crystal  case  theory  remark  mean H-O ICOHP (added H bonded to 1 O) [eV]  mean H-O bond order ICOBI (added H bonded to 1 O)
rutile SnO2(110), initially clean, with 4.7 adsorbed H per nm²  1.29 nm² cell  r2SCAN+rVV10  a rebuilt layer, which a real surface needn't reach; electrons probably enter the slab's conduction band, so it's sensitive to the cell and method; from a provisional projection; sensitive to the slab's thickness  -9.22  0.79